DFT results

Compound, Case, Method, Remark, "Ec,int from the path's maximum slope, forward direction [MV/cm]", Backward intrinsic coercive field (maximum-slope estimate from the switching path) [MV/cm]
"polar orthorhombic (Pca21) ZrO2 with Al on 12.5% of the cation sites and compensating vacancies on 3.12% of the O sites, with the dopants filling adjacent cation planes in turn, normal to the polar phase's b axis", "stress-free, Zr28Al4O62 cell, uniform polarization reversal with oxygen crossing the cation planes, through Pbcm", r2SCAN+rVV10, this method missed its lab check; the polar phase is strongly distorted; includes an atom's hop to another site; real films switch at far lower fields, 16.5, 19.5
ZrO2 (Pca2₁) doped with Sn at 6.25% of the cation sublattice, "film orientation (001), biaxial strain +2%, one Zr30Sn2O64 SQS, switching path: uniform, polar ↔ spacer layer swap", r2SCAN+rVV10, this method missed its lab check; the path passes a structure below both polar states; real films switch at far lower fields, 23.1, 22.4
polar Pca2₁ phase of ZrO2 with 6.25 cat.% Eu and compensating vacancies on 1.56% of O sites, "zero stress, single Zr30Eu2O63 SQS, homogeneous polarization switching via the tetragonal phase", DFT-LDA, the same calculation in r2SCAN+rVV10 missed its lab check; real films switch at far lower fields, 10.2, 8.6
polar orthorhombic (Pca21) Hf0.5Zr0.5O2 with Sr on 3.12% of the cation sites and Ta on 6.25% of the cation sites, "stress-free, one quasi-random Zr15Hf14Ta2SrO64 cell, uniform polarization reversal with the polar and spacer layers swapping roles", DFT-LDA, the same calculation in r2SCAN+rVV10 missed its lab check; real films switch at far lower fields, 12.8, 13.5
polar orthorhombic (Pca21) ZrO2 with N on 3.12% of the anion sites and Cl on 3.12% of the anion sites, "stress-free, Zr32O60N2Cl2 cell, uniform polarization reversal with the polar and spacer layers swapping roles", r2SCAN+rVV10, this method missed its lab check; real films switch at far lower fields, 10.3, 1.3
Mg-Zr co-doped wurtzite Al0.75Sc0.25N with 2.08% Mg and 2.08% Zr on the cation sites, "fully relaxed, one Al34Sc12ZrMgN48 SQS, uniform switching through the layered hexagonal (P6_3/mmc) structure", GGA-PBEsol, the same calculation in r2SCAN+rVV10 missed its lab check; real films switch at far lower fields, 12.2, 11.4
polar orthorhombic (Pca21) HfO2 with Mg on 3.12% of the cation sites and Nb on 6.25% of the cation sites, "stress-free, one quasi-random Hf29Nb2MgO64 cell, uniform polarization reversal through the tetragonal structure", GGA-PBEsol, the same calculation in r2SCAN+rVV10 missed its lab check; real films switch at far lower fields, 14.8, 16.1
polar orthorhombic (Pca21) Hf0.5Zr0.5O2 with Si on 3.12% of the cation sites and Ce on 3.12% of the cation sites, "stress-free, one quasi-random Hf15Zr15SiCeO64 cell, uniform polarization reversal through the tetragonal structure", r²SCAN, the same calculation in r2SCAN+rVV10 missed its lab check; the tetragonal structure is distorted; real films switch at far lower fields, 10.2, 8.8
O-deficient orthorhombic Pca2_1 HfO2 with uncompensated vacancies on 3.12% of the O sites, "(001) film, biaxial strain of +2%, Hf32O62 cell, uniform switching where the spacer layers take over the polar role and vice versa", r2SCAN+rVV10, this method missed its lab check; the path passes a structure below both polar states; real films switch at far lower fields, 30.4, 31.5
ZrO2 (Pca2₁) doped with Ce at 12.5% of the cation sublattice, "(001)-oriented film at -2% epitaxial strain, biaxial, one Zr28Ce4O64 special quasirandom structure, uniform switching through the t-phase", DFT-LDA, the same calculation in r2SCAN+rVV10 missed its lab check; real films switch at far lower fields, 10.3, 10.0
polar Pca2₁ phase of ZrO2 with 3.12 cat.% Zn and compensating vacancies on 1.56% of O sites, "(001)-oriented film at -2% epitaxial strain, biaxial, one Zr31ZnO63 special quasirandom structure, uniform switching through the t-phase", r2SCAN+rVV10, this method missed its lab check; real films switch at far lower fields, 9.1, 7.1
Zn-Zr co-doped wurtzite AlN with 8.33% Zn and 8.33% Zr on the cation sites, "(0001) epitaxial film, biaxial strain of -3%, alloy modelled by one Al40Zn4Zr4N48 SQS, spatially uniform P reversal passing through hexagonal BN-like layers", GGA-PBEsol, the same calculation in r2SCAN+rVV10 missed its lab check; real films switch at far lower fields, 44.1, 43.6
polar Pca2₁ phase of Hf0.5Zr0.5O2 with 3.12 cat.% Sr and compensating vacancies on 1.56% of O sites, "(111)-oriented film at +2% epitaxial strain, biaxial, one Zr16Hf15SrO63 special quasirandom structure, uniform switching through the t-phase", GGA-PBEsol, "the same calculation in r2SCAN+rVV10 missed its lab check; the tetragonal structure is no minimum here, so the path may pass by others; real films switch at far lower fields", 8.8, 4.4
N-doped Pca2₁ ZrO2 with N substituting on 3.12% of the anion sublattice and compensating O vacancies on 1.56% of O sites, "Zr32O61N2 supercell of a (001) film at -2% biaxial strain, uniform switching path through Pbcm with oxygen crossing the cation planes", GGA-PBEsol, the same calculation in r2SCAN+rVV10 missed its lab check; real films switch at far lower fields, 17.7, 17.0
Mg-Si co-doped wurtzite GaN with 8.33% Mg and 8.33% Si on the cation sites, "(0001) epitaxial film, biaxial strain of 0%, alloy modelled by one Ga40Mg4Si4N48 SQS, spatially uniform P reversal passing through hexagonal BN-like layers", r²SCAN, the same calculation in r2SCAN+rVV10 missed its lab check; real films switch at far lower fields, 43.7, 42.9
polar Pca2₁ ZrO2 with cation-site fractions of 3.12% Ba and 3.12% Mo, "zero stress, single Zr30BaMoO64 SQS cell, homogeneous polarization switching with polar and spacer layers interchanged", r²SCAN, the same calculation in r2SCAN+rVV10 missed its lab check; real films switch at far lower fields, 6.1, 6.1